DFT results

Calculations on a C-for-N substitution (C_N) in beta-Si3N4 (charge 0, spin 1/2, on the N site with 3 Si at a mean 1.73 Å, about C3h symmetry, nucleus: N with 3 Si at 1.74 Å, 2.84 Å from the atom with the most spin, mean of 2 alike) with DD-PBE0 on HSE06 geometries yield a ¹⁴N Fermi contact hyperfine constant of 7.21 MHz, a nitrogen-14 anisotropic hyperfine parameter (A∥ − a)/2 of 3.49 MHz, a ¹⁴N quadrupole coupling constant e²qQ/h of -1.97 MHz and an atomic spin population (Voronoi partitioning) of 0.062 electrons.